DFT results

| compound | symmetry | case | functional | change of the cell's net moment with one I atom added [μB] |
|---|---|---|---|---|
| Ta₃SiC₂ | P6₃/mmc, No. 194 | I interstitial defect (Iᵢ) | r2SCAN | 0.00 |